First-principles data

LiNbO3-type MgTiO3 [R3c], Mn_{Ti} center, 1 in 8 / PBEsol / net spin moment of the cell 3 μB / largest spin moment on one atom 2.452 μB
CrCuAl2 [P4/mmm], neutral Cr vacancy, 32-atom cell, from the pure elements / PBEsol / formation energy 0.00 eV
Sc6NiZn5 [Cmmm], (010) surface, 13.9 Å film / PBEsol / surface energy 1.44 J/m²
TiNb2Mo3 [P4/mmm], Ta_{Nb} center, 1 in 8 / r2SCAN+rVV10 / density of states within about 0.4 eV of the Fermi level 1.018 states/eV per atom
Ti2W2Co2NiPt [Cmmm] / r²SCAN / density 12.85 g/cm³ / mean distance to the nearest neighbour 2.583 Å / mean distance from Pt to its 12 nearest neighbours 2.707 Å / mean distance from Ni to its 12 nearest neighbours 2.640 Å
Fe4CoAl2 [R-3m], (0001) surface, 5.8 Å film / r²SCAN / work function 4.32 eV
MoCoNi2Si5 [I-4m2] / PBEsol / elastic constant C33 282.8 GPa / elastic constant C44 70.96 GPa / Poisson's ratio (Hill average) 0.326 / longitudinal speed of sound in a polycrystal 7.066 km/s / transverse speed of sound in a polycrystal 3.591 km/s / elastic Debye temperature 506.7 K
Sc2RuIrZn2 [Pm] / r²SCAN / calculated band gap 0.00 eV
Sc5Ga2Si [Fmmm], Nb substituting for Sc (11-fold site), 1 in 20 / PBEsol / density of states within about 0.4 eV of the Fermi level 1.087 states/eV per atom
(110)-oriented V2MoAu surface [P4/mmm], 8.8 Å film / vdW-DF3-opt1 / work function 4.87 eV
(010)-oriented GaNbO4 surface [Pnc2], 4.7 Å film / optPBE-vdW (remark: doubtful: it includes the strain energy of another functional's geometry) / surface energy 1.04 J/m²
Sc4Rh2Ga [R-3m] / PBEsol (remark: without LO-TO splitting) / highest zone-center phonon frequency 253 cm⁻¹
MgHfAs2, (11-20)-cut slab, about 8 Å thick (on the ordered crystal's own axes), with P for the outermost As / r²SCAN / ionization potential 4.31 eV
AuSb [Fm-3m], Ar_{i}⁰ center, 32-atom cell, Sb-rich / PET-MAD-S 1.6 (machine-learned potential) / formation energy 2.12 eV
(11-20)-oriented YCuS2 surface [P3m1], 3.9 Å film / MS1 / ionization potential 4.84 eV
Ba2Ti5O9 [P4/mmm], Sr_{Ba} center, 1 in 4 / MS0 / density of states within about 0.4 eV of the Fermi level 0.308 states/eV per atom
Hg2Zn5S6Se [Cm] / PBEsol / bulk modulus 70 GPa
ZrCu2In [Fm-3m] / PBEsol / density of states within about 0.2 eV of the Fermi level 0.330 states/eV per atom / mean Fermi velocity 6.900 10⁵ m/s
(100)-oriented Sr2OTe surface [Cmcm], 10.6 Å film / PBEsol / electron affinity 2.22 eV
Ru4Ir5Co3 [P3m1], Cu_{Ru} center (site 1 of 4), 8.33% Cu / PBEsol / density of states within about 0.4 eV of the Fermi level 1.086 states/eV per atom / spin polarisation near the Fermi level -0.97 % / net spin moment of the cell 12.38 μB / largest spin moment on one atom 1.423 μB
(010)-oriented HfTiN2 surface [Pmmn], 4.4 Å film / WC / work function 2.10 eV
Sr2Pd4Sn3As [P-4m2], Sn_{Pd}⁰ center (site 2 of 3), 30-atom cell / r²SCAN / density of states within about 0.4 eV of the Fermi level 0.435 states/eV per atom
B2 VRu [Pm-3m], Lu_{V} center, 1 in 16 / r²SCAN / substitution energy 0.02 eV
ScInSe2 [R3m], (11-20) surface, 5.7 Å film / r²SCAN / electron affinity 3.77 eV
Nb2O5 [C2/m] / PBEsol / formation energy -2.66 eV per atom [lab value: Nb2O5 (phase not stated): formation enthalpy -463.2 kcal/mol (298 K)]
Cu4C4N4SeS3 [R3m] / PET-OMat-S (machine-learned potential) / shear modulus (Hill average) 17.90 GPa / Young's modulus (Hill average) 47.61 GPa / elastic constant C11 54.88 GPa / elastic constant C12 26.61 GPa / elastic constant C13 28.42 GPa / elastic constant C33 202.8 GPa
NbCoTe2 [P3m1], sheet, 3 layers / r2SCAN+D3(BJ) / mean distance to the nearest neighbour 2.495 Å / height between the outermost atoms 17.40 Å / mean spacing of the layers 6.864 Å
MgScZr, (100) film, about 8 Å thick / PBEsol / density of states within about 0.2 eV of the Fermi level 1.105 states/eV per atom
LaZrN2 [R-3m], Pb substituting for Zr, 1 in 7 / optB86b-vdW / density of states within about 0.4 eV of the Fermi level 0.276 states/eV per atom
(100)-oriented HoAgTe2 surface [P-421m], 3.5 Å film / PBEsol / density of states within about 0.2 eV of the Fermi level 0.912 states/eV per atom / spin polarisation near the Fermi level -52.54 % / largest spin moment on one atom 3.527 μB
Ti2NbMoSe8 [P1], Bi_{Se} center (site 1 of 4), 1 in 32 / rVV10 / lattice constant a 3.467 Å / lattice constant b 6.017 Å / lattice constant c 13.50 Å / mean distance from the doped site to its 3 nearest neighbours 3.242 Å / change in volume per atom 0.944 %
(100)-oriented Rh3Cu7 surface [C2/m], 12.9 Å film / HSEsol / calculated band gap 0.00 eV